Simulation summary

Crystal & System & Functional & Widest Cl–Mo–P angle [deg] & P–Mo–P angle [deg] \\
\hline
gaseous MoCl4(PMe3)2 & name: tetrachlorobis(trimethylphosphine)molybdenum & ωB97X-D3(BJ) & 93 & 175 \\